Calculated properties

Formula, Case, Method, Remark, Result
CHCCHCC on the mixed aluminum/nickel-terminated NiAl (110) surface, -, optB88-vdW//rev-vdW-DF2, the same calculation in rev-vdW-DF2 missed its lab check, formation energy relative to CH4(g) and H2(g) 7.88 eV
CH2C* on Si-terminated TiSi(210) (cell axes b < c < a), -, r²SCAN+rVV10//rev-vdW-DF2, the same calculation in rev-vdW-DF2 missed its lab check, formation energy relative to CH4(g) and H2(g) 2.52 eV
substitutional Cl at the O site in a-InGaZnO with In:Ga:Zn = 2:3:1, "O site with Ga–O = 1.83 Å and In–O = 2.01, 2.33 Å before defect formation, E_F = E_CBM, chemical potentials from ½Cl2 and ½O2", r²SCAN, "a learned potential made the glass; not checked against measurements; one site in one model; the ion has left its site, so it's more like an interstitial near a neutral vacancy", "defect formation energy, q = -1 2.48 eV"
substitutional N at the O site in a-InGaZnO with In:Ga:Zn = 1:3:2, "on a threefold O site with Ga neighbors at 1.87, 1.87 and 1.88 Å in the pristine host, Fermi energy at the conduction band edge, with respect to ½N2 and ½O2", HISS, "a learned potential made the glass; not checked against measurements, and a related check on crystals missed; one site in one model", "defect formation energy, q = +1 6.99 eV; defect formation energy, q = -1 3.24 eV"
an interstitial N2 molecule in amorphous In-Ga oxide (In:Ga = 1:2), "at a site beside a void where it rests at charge 0 as an N2 molecule, with N bonded to no metal, and N bonded to no metal, Fermi level at the conduction band minimum, against N2 gas", HSE, a learned potential made the glass; not checked against measurements; without dispersion; one site in one model, "defect formation energy, q = 0 1.53 eV"
Al_ad on Cu(111), -, r²SCAN+rVV10//rev-vdW-DF2, the same calculation in rev-vdW-DF2 missed its lab check, E_form relative to bulk Al 0.33 eV
CHCHCHCHCHC adsorbed on Ni(111), -, r²SCAN+rVV10//rev-vdW-DF2, the same calculation in rev-vdW-DF2 missed its lab check, formation energy relative to CH4(g) and H2(g) 6.73 eV
substitutional F at the O site in a-InGaZnO with In:Ga:Zn = 1:1:4, "O site, originally CN = 4 with r(O–Zn) = 1.97, 1.97 Å and r(O–In) = 2.08, 2.48 Å, E_C − E_F = 0, w.r.t. ½F2 and ½O2", HSE, a learned potential made the glass; not checked against measurements; one site in one model, "defect formation energy, q = +1 -1.22 eV; defect formation energy, q = -1 0.59 eV"
SiHOH adsorbate on the silicon-terminated (112) face of tetragonal-phase MoSi2, -, r²SCAN+rVV10//rev-vdW-DF2, the same calculation in rev-vdW-DF2 missed its lab check, "formation energy referenced to gas-phase H2O, SiH4 and H2 -1.44 eV"
an interstitial N2 molecule in amorphous In-Ga-Zn oxide (In:Ga:Zn = 10:1:1), "mean over sites beside voids, Fermi level at the conduction band minimum, against N2 gas", HSE, a learned potential made the glass; not checked against measurements; without dispersion, "defect formation energy, q = 0 1.51 eV"
SiH2N(CH3)2 adsorbed on Si-terminated ZrSi2(021) (axes c < a < b), -, RPBE//rev-vdW-DF2, the same calculation in rev-vdW-DF2 missed its lab check, "E_f (vs. CH4(g), NH3(g), SiH4(g), H2(g)) 1.59 eV"
Cl_i in a-InGaZnO4, "where at net charge -1 it sits as a chloride ion forming 2.57 Å, 2.81 Å and 2.93 Å Cl–In bonds, electron chemical potential at the CBM, referred to (1/2)Cl2", HSE06 (relaxed in HSE06), a learned potential made the glass; not checked against measurements; one site in one model; includes a lasting rearrangement of the glass, "defect formation energy, q = -1 -1.14 eV"